Computed values

Calculations on LuCsS2 in R-3m with r2SCAN+rVV10 and r2SCAN yield a dimensionless Fröhlich coupling strength for electrons of 1.72, a binding energy of the electron polaron of 58 meV, a m*_pol (electron) of 0.63 mₑ, a hole polaron coupling constant (Froehlich alpha) of 2.22, a h⁺ polaron binding energy of 75 meV and a polaron mass for holes of 1.3 mₑ.